Calculations on Nb2Mn (I4/mmm) with r2SCAN (remark: metallic, and in good metals electrons carry most of the heat) yield a bulk-to-shear modulus ratio of 2.77, a speed of longitudinal sound waves of 6.02 km/s, a transverse sound velocity of 2.97 km/s, an average speed of sound of 3.33 km/s, a characteristic Debye temperature Θ of 397 K and a minimum lattice thermal conductivity κ_min of 1.1 W/m·K.